With PBEsol on HSE06 geometries, we obtain for the complex formed by gallium on the aluminum site and an oxygen monovacancy (Ga_Al–V_O) in corundum (Al2O3) (charge -1, spin 1/2, about C1 symmetry, nucleus: Al with 5 O at 1.87 to 2.02 Å, 2.59 Å from the atom with the most spin) (remark: the isotropic part lacks core polarization) an isotropic component of the aluminum-27 hyperfine interaction of 612 MHz and a ²⁷Al anisotropic hyperfine constant b (A∥ = a + 2b) of 21.5 MHz. Calculations on a shorted MIM capacitor with a wurtzite Al0.67Sc0.33N(0001) dielectric and Mo(110) electrodes (8 cation planes thick, ordered alloy with zigzag chains of the rarer cation, bcc Mo strained to fit the film, single domain, with Mg in place of all the outermost cations at its top interface, polarized away from the top interface, at the interface that the polarization points away from) with r2SCAN+rVV10 (remark: not checked against measurements) yield an interlayer spacing between the last cation layer of the film and the first electrode layer of 2.57 Å, a first-layer buckling of the electrode of 0.47 Å, a net Bader charge on the half of the electrode adjacent to the interface of 6.43 e/nm², a Bader atomic charge averaged over the film's outermost N atoms of -1.77 e and a maximum height of the film's N atoms above its outermost cation plane of 1.17 Å. With r2SCAN+rVV10, we obtain for a C atom (in C12H29N3Ta; bonded to 2 H, N and C; 4.0 Å above the adsorbate-free surface's top heavy atom) of the adsorbed product of the step O-H* + Ta(NtBu)(NEt2)3 → O-Ta(NtBu)(NEt2)2* + HNEt2 on hydroxyl-terminated hexagonal La2O3(0001) with a surface OH density of 10.0 nm⁻² (adsorbate coverage of 0.83 per nm²) (remark: one of several forms of this termination; the surface is metastable, as it has a lower form; the product may have lower forms) a min. C-H bond distance of 1.09 Å, a longest C–H bond of 1.10 Å, a C-N bond distance of 1.46 Å and a carbon–carbon bond length of 1.53 Å. With LC-ωPBE-D3(BJ)/SMD//B3LYP-D4, we obtain for the aqueous cleavage of the Si-H bond of SiH(NH2)2-H (a cluster model of hydrogen-rich nitride or polysilazane) by HF (3 additional explicit water molecules, 1 M etchant, associative mechanism) (remark: this method missed its lab check) a Gibbs free energy of the reactant complex relative to the separated reactants at 25 °C of 4.7 kJ/mol, a G(TS1) − G(separated reactants) for Si–F formation at 25 °C of 17.5 kJ/mol, a ΔG of the first intermediate (adduct) vs. separated reactants at 25 °C of -49.2 kJ/mol, a G_rel of TS2 (Si–O forming, 2 × H transfer, 25 °C, zero at isolated reactants) of 19.1 kJ/mol, a relative free energy at 25 °C of the adduct formed as the second intermediate, with the sum of the isolated reactants set to zero of -70.8 kJ/mol and a ΔG_rel(TS3) vs. separated reactants, Si-H dissociation plus H transfer, 25 °C of 16.3 kJ/mol. With r2SCAN+rVV10 + transition-state theory with a kT/h prefactor, we obtain for an O vacancy near the interface of SiO2 on Si0.5Ge0.5(001) strained to Si (2.0 Å into the amorphous SiO2 from interface 1, total charge 0, reaction: Si-Si + H2 → Si-H + H-Si) (remark: one path at one site in one model; may include a change elsewhere in the stack; not checked against measurements) a log₁₀ of the forward reaction rate (s⁻¹) including zero-point energy at 125 °C of -9.7, a log₁₀ of the forward reaction rate (s⁻¹) including zero-point energy at 400 °C of -0.2, a log10 k_r (s⁻¹, ZPE-corrected, T = 125 °C) of -15.1 and a log10 k_r (s⁻¹, ZPE-corrected, T = 400 °C) of -3.4. With r2SCAN, we obtain for Pd on Ga's site in zinc-blende GaP (F-43m) (net spin 1 μB at charge -2 and 0 μB at charge -3) (remark: such values missed their lab check) a Franck–Condon relaxation energy in charge state -2 after a vertical transition from charge state -3 of 0.16 eV, a S (q = -2, from the q = -3 geometry) of 8.6, a 1D effective phonon energy ħΩ, charge -2, -2/-3 CCD of 17 meV, a Franck–Condon relaxation energy in charge state -3 after a vertical transition from charge state -2 of 0.15 eV, a S (q = -3, from the q = -2 geometry) of 8.2 and a 1D effective phonon energy ħΩ, charge -3, -2/-3 CCD of 16 meV. With HSE06, we obtain for the complex formed by magnesium on the hafnium site and titanium on the hafnium site (Mg_Hf–Ti_Hf) in monoclinic HfO2 (charge -1, spin 1/2, about C1 symmetry, nucleus: Hf with 7 O at 2.05 to 2.23 Å, 2.23 Å from the atom with the most spin) (remark: this charge is never the stable one) a spin density integrated over the atom's Voronoi cell of -0.012 electrons, a p contribution to the site's PAW-sphere spin magnetisation of -0.001 electrons and a N_d↑ − N_d↓ in the atom's PAW sphere of -0.012 electrons. Calculations on Mo on Al's site in wurtzite AlN (P63mc) (charge 0, spin 1/2, about Cs symmetry, nucleus: Al with 4 N at 1.87 to 1.89 Å, 3.19 Å from the atom with the most spin, mean of 2 alike) with PBEsol on HSE06 geometries (remark: the ground state is unsure; the isotropic part lacks core polarization) yield an isotropic component of the aluminum-27 hyperfine interaction of 0.06 MHz and a ²⁷Al anisotropic hyperfine constant b (A∥ = a + 2b) of 0.32 MHz.